Computed values

Ru6Ta5W (space group Immm) by r2SCAN-L (remark: doubtful: it includes the strain energy of another functional's geometry) → formation energy -0.32 eV/atom
MgPtPdAu (space group Pmmm) by DFT (PBEsol) → density of states within about 0.4 eV of the Fermi level 0.615 states/eV per atom
S4TeZn5 (100) surface (space group I-4), 8.7-Å-thick slab by HISS → theoretical band gap 3.10 eV
Si3Ti2 (space group P63/mmc), substitutional Zr on the Ti site (ZrTi), 1-in-16 replacement by hybrid DFT (HSE06) → density of states within about 0.4 eV of the Fermi level 0.369 states/eV per atom
CaO2Zn (space group Pnma) by rigid-ion Morse (force field) → volume 11.6 Å³/atom
PRhTa (space group Pnma), substitutional Sb on the P site (SbP), 1-in-8 replacement by OFR2 → density of states within about 0.4 eV of the Fermi level 0.524 states/eV per atom
O3SnTa (space group C2), substitutional As on the O site (AsO) (site 3 of 3), doped with 5.56% arsenic by GAM → theoretical gap between filled and empty levels 0.000 eV
Pt2Ag (space group P-3m1), (10-10) surface, 11.9 Å film by DFT (PBEsol) → work function 5.27 eV
La6P5S (space group C2/m), (010) surface, 12.6 Å film by r2SCAN+D4 → theoretical band gap 0.00 eV
Cr3C2 (trichromium dicarbide) (space group Cmcm), substitutional Si on the C site (SiC) (6-fold site), 1-in-12 replacement by optB88-vdW → density of states within about 0.4 eV of the Fermi level 0.832 states/eV per atom
CGe4Si5 (space group Cm) by DFT (LDA) → density of states within about 0.2 eV of the Fermi level 0.051 states/eV per atom
AlIn2Zr3 (space group P4/mmm) by TM → density of states within about 0.4 eV of the Fermi level 0.703 states/eV per atom
Ba2CuGa7 (space group Cmm2), Ge substituting for Ga (site 1 of 5), 1 in 21 by DFT (r2SCAN) (remark: doubtful) → density of states within about 0.4 eV of the Fermi level 0.317 states/eV per atom
CGe3Si4 (100) surface (space group I-42m), 13.1-Å-thick slab by r2SCAN+SOC (remark: doubtful: it includes the strain energy of another functional's geometry) → surface energy 1.53 J/m2
AuNi2Sn (101) surface (space group I4/mmm), 4.4-Å-thick slab by DFT (PBEsol) → work function 4.68 eV
Pd3Pt5 (space group R-3m) by SCAN → density of states within about 0.4 eV of the Fermi level 1.520 states/eV per atom